First-principles data

| Crystal | Case | Method | ΔE_mix vs. isostructural 2D HfZrSe4 and 2D HfSnSe4 [meV atom⁻¹] |
|---|---|---|---|
| Hf2ZrSnSe8 | sheet | DFT (PBEsol) | 13.28 |